{"compound": "InGaZnO4 (amorphous)", "system": "Zn atom (bonded to 4 O; 3.91 Å from the defect) at an O vacancy holding one H (charge +1; as H on metal; the missing O was bonded to 1 In and 3 Ga; nearest metals Ga at 2.0 Å, Ga at 2.3 Å, Ga at 2.4 Å, In at 2.5 Å and Ga at 3.7 Å)", "method": "r²SCAN", "remark": "such values missed their lab check; a learned potential made the glass", "⁶⁷Zn quadrupole coupling C_Q (eQV_zz/h) [MHz]": 46.3, "EFG asymmetry parameter η": 0.33}